Calculated properties

## CaO, -1.6% [110] uniaxial strain
r2SCAN+D3(BJ) results
energy relative to the unstrained cell: 2.244 meV/atom
uniaxial stress, positive in tension: -3.322 GPa

## CsI2 in C2/m, +2% biaxial strain in the (100) plane, other dimensions held
LDA results
energy relative to the unstrained cell: 3.329 meV/atom
mean in-plane stress, positive in tension: 0.538 GPa

## WMo2O8 in P-3m1, +3% biaxial strain in the (0001) plane
r2SCAN+rVV10 results
remark: doubtful
energy relative to the unstrained cell: 11.53 meV/atom

## 2H-WSe₂ in P6₃/mmc, hexagonal, sheared by +6.75% between the [11̄00] and [112̄0] axes
r2SCAN+D3(BJ) results
energy relative to the unstrained cell: 23.60 meV/atom
shear stress: 5.427 GPa